InGa2Al3P6 (P3m1) by HISS+SOC → average electron effective mass 0.31 m_e
Ge6SiC (R3m), -1% uniaxial strain along [0001] by GGA-PBEsol → lowest zone-center optical phonon frequency (negative if imaginary) 52.07 cm⁻¹
beta-TiBr3, pressure: 1 GPa by MS-PBEl (remark: doubtful: the k-mesh, or the interpolation on it, may be too coarse) → electronic density of states near the Fermi level (within about 0.2 eV) 0.508 states/eV per atom, spin polarization near the Fermi level 46.17 %, largest atomic spin magnetic moment 0.145 μ_B
BaSr2As2 (P-3m1) by GGA-PBEsol → D_calc 4.379 g/cm^3, average nearest-neighbor distance 3.147 Å, a-axis length 5.093 Å, lattice parameter c 7.805 Å, average distance from Sr to its 11 nearest neighbors 3.666 Å, average distance from Ba to its 11 nearest neighbors 3.720 Å
ScIn2GaN4 (C2/m), +3% biaxial strain parallel to (010) by GGA-PBEsol (remark: without LO-TO splitting) → maximum zone-center phonon frequency (no LO-TO splitting) 568 cm⁻¹
AgHg2InSeS3 (Cm) by GGA-PBEsol → polycrystalline shear wave velocity 1.539 km s⁻¹, ΘD (elastic) 175.9 K
CdPbSSe (P-6m2), using the MgPbSSe cell parameters by B1WC → computed VBM–CBM gap 1.15 eV
Ti3InN (Pmmm) by PET-OMAD-S (machine-learned potential) → G_VRH 62.45 GPa, VRH Young's modulus 160.4 GPa, ν (Hill average) 0.284, isotropic aggregate VP 5.793 km s⁻¹, polycrystalline shear wave velocity 3.182 km s⁻¹, ΘD (elastic) 431.4 K